Computed values

DFT-r2SCAN run on Pd3Au2Sn8 (space group Cmmm) finished: field gradient Vzz (Au) = 2.59 ×10²¹ V/m², field gradient's asymmetry (Au) = 0.67, quadrupole coupling size (Au) = 34.3 MHz, highest NQR line (Au) = 18.4 MHz
DFT-r2SCAN run on KRuIrO6 (space group P312) finished: field gradient Vzz (Ir) = 15.5 ×10²¹ V/m², field gradient's asymmetry (Ir) = 0.00, quadrupole coupling size (Ir) = 305 MHz, highest NQR line (Ir) = 153 MHz
DFT-r2SCAN run on LaIrIn (space group Pnma) finished: field gradient Vzz (Ir) = 26.8 ×10²¹ V/m², field gradient's asymmetry (Ir) = 0.56
DFT-r2SCAN run on filled skutterudite ThPt4Ge12 finished: field gradient Vzz (Pt) = 7.41 ×10²¹ V/m², field gradient's asymmetry (Pt) = 0.00
DFT-r2SCAN run on Hf4IrAg (space group P4/mmm) finished: field gradient Vzz (Ir) = -11.8 ×10²¹ V/m², field gradient's asymmetry (Ir) = 0.00, quadrupole coupling size (Ir) = 233 MHz, highest NQR line (Ir) = 117 MHz
DFT-r2SCAN run on Ra3Ir(CN)3 (space group P63/m) finished: field gradient Vzz (C) = -5.30 ×10²¹ V/m²
DFT-r2SCAN run on Ba2PtGe (space group P2_1/m) finished: field gradient Vzz (Pt) = -47.8 ×10²¹ V/m², field gradient's asymmetry (Pt) = 0.11, field gradient's asymmetry (Ge) = 0.08
r2SCAN+rVV10 run on NiAu2Sb6 (space group P-31m) finished: field gradient Vzz (Au) = -3.90 ×10²¹ V/m², field gradient's asymmetry (Au) = 0.00
DFT-r2SCAN run on MnNiAu (space group Cmcm) finished: field gradient Vzz (Au) = 5.96 ×10²¹ V/m², field gradient's asymmetry (Au) = 0.86, quadrupole coupling size (Au) = 78.9 MHz, highest NQR line (Au) = 44.0 MHz
r2SCAN+U+rVV10 run on Ti3AtCl7 (space group P1) finished: field gradient Vzz (At) = 27.6 ×10²¹ V/m², field gradient's asymmetry (At) = 0.50
DFT-r2SCAN run on Cr5Os (space group P4/mmm) finished: field gradient Vzz (Os) = 2.77 ×10²¹ V/m², field gradient's asymmetry (Os) = 0.00, quadrupole coupling size (Os) = 57.5 MHz, highest NQR line (Os) = 28.8 MHz
DFT-r2SCAN run on MgAu2(SO4)4 (space group Fdd2) finished: field gradient Vzz (Au) = -5.68 ×10²¹ V/m², field gradient's asymmetry (Au) = 0.82
r2SCAN+rVV10 run on CaPt4Bi12 (space group Im-3) finished: field gradient Vzz (Pt) = 1.21 ×10²¹ V/m², field gradient's asymmetry (Pt) = 0.00
DFT-r2SCAN run on double perovskite Nd2MgIrO6 finished: field gradient Vzz (Ir) = -29.1 ×10²¹ V/m², field gradient's asymmetry (Ir) = 0.18
DFT-r2SCAN run on Y2NiAuC (space group P4/mmm) finished: field gradient Vzz (Au) = -6.40 ×10²¹ V/m², field gradient's asymmetry (Au) = 0.00, quadrupole coupling size (Au) = 84.7 MHz, highest NQR line (Au) = 42.3 MHz
DFT-r2SCAN run on Ni3PdPt (space group C2/m) finished: field gradient Vzz (Pt) = -2.72 ×10²¹ V/m², field gradient's asymmetry (Pt) = 0.68
r2SCAN+rVV10 run on Rb2Au2TiS4 (space group P4_2/mcm) finished: field gradient Vzz (Au) = -11.0 ×10²¹ V/m², field gradient's asymmetry (Au) = 0.25
DFT-r2SCAN run on LaAg2Au2 (space group I4/mmm) finished: field gradient Vzz (Au) = -28.6 ×10²¹ V/m², field gradient's asymmetry (Au) = 0.00, quadrupole coupling size (Au) = 378 MHz, highest NQR line (Au) = 189 MHz
DFT-r2SCAN run on Mn2Ni2IrPtAl2 (space group P-4m2) finished: field gradient Vzz (Ir) = 0.66 ×10²¹ V/m², field gradient's asymmetry (Ir) = 0.00
DFT-r2SCAN run on RuPt2Au (space group R-3m) finished: field gradient Vzz (Au) = 4.87 ×10²¹ V/m², field gradient's asymmetry (Au) = 0.00, quadrupole coupling size (Au) = 64.4 MHz, highest NQR line (Au) = 32.2 MHz
DFT-r2SCAN run on Fe3Pd4Pt (space group Pmma) finished: field gradient Vzz (Pt) = -7.76 ×10²¹ V/m², field gradient's asymmetry (Pt) = 0.12
DFT-r2SCAN run on Sr2PtAg (space group Amm2) finished: field gradient Vzz (Pt) = 11.3 ×10²¹ V/m², field gradient's asymmetry (Pt) = 0.59
DFT-r2SCAN run on Pt5AgSi (space group P4/mmm) finished: field gradient Vzz (Si) = 0.16 ×10²¹ V/m²
DFT-r2SCAN run on Li8IrO6 (space group R-3) finished: field gradient Vzz (Ir) = 38.2 ×10²¹ V/m², field gradient's asymmetry (Ir) = 0.06, quadrupole coupling size (Ir) = 753 MHz, highest NQR line (Ir) = 377 MHz